Calculations on Co2Y5Te2 (space group Cmcm) with r2SCAN+rVV10 yield a states at the Fermi level per eV per atom of its element (Y 4d) of 0.80, a states at the Fermi level per eV per atom of its element (Co 3d) of 0.49, a states at the Fermi level per eV per atom of its element (Te 5s) of 0.009 and a states at the Fermi level per eV per atom of its element (Te 5p) of 0.075. Calculations on Ba4AlNbO8 (space group Cmmm) with DFT-r2SCAN yield a hole mass (along a) of 0.98 m_e, a hole mass (along c) of 1.4 m_e and a hole mass (along b) of 9.6 m_e. With DFT-r2SCAN, we obtain for Nb5Ta6 (space group C2/m) a unscreened plasma energy of free electrons of 7.09 eV, a least unscreened plasma energy over polarisations of 6.83 eV, a plasmonic quality −ε1/ε2 at 633 nm of 0.28, a sunlight absorbed by an opaque piece of 31 %, a daylight through a 10 nm film of 33 % and a mean interband ε2 from 800 to 2500 nm of 14. With DFT-r2SCAN, we obtain for Al2PtCe (space group Cmcm) a formation energy of -1.0 eV/atom. Calculations on AmOCl (americium(III) oxychloride) (space group P4/nmm) with DFT-r2SCAN yield a nearest neighbours (Am–O) of 2.33 Å and a nearest neighbours (Am–Cl) of 3.11 Å. With r2SCAN+U, we obtain for Ga2VMoO6 (space group C2/c) a mean electron effective mass of 21.00 m_e. Calculations on C15H15ClO6 (space group P21) with r2SCAN+rVV10 yield a hole mass (along b) of 6.0 m_e. With DFT-r2SCAN, we obtain for ScHfRuRh (space group F-43m) an electrons per atom (filled shells, Rh 4d) of 8.3 and a band centre from the Fermi level (filled shells, Rh 4d) of -3.35 eV.